Computed values

Q: What does hybrid DFT (HSE06) give for the (10-10) surface of Gd3CuSiS7 [P63] (ending in S over S and Gd, from the bulk band edges)?
A: The electron affinity is 3.6 eV.

Q: What does hybrid DFT (HSE06) give for a (010)-oriented triclinic C16H15CdClN2O2S surface [P-1] (terminated by H over H (out of CH), C (out of CH), H, 3 H, H and 3 C, from the bulk band edges)?
A: The electron affinity is 2.7 eV.